First-principles data

formula	symmetry	case	functional	D(E) averaged from about 0.4 eV below to about 0.4 eV above E_F [states/eV per atom]
AuIn3Sr4N4	I4mm	-	vdW-DF-C09	0.372
AlRu2Nb	Fm-3m	vanadium dopant on a niobium site, substitution level 1/8	GGA-PBEsol	0.156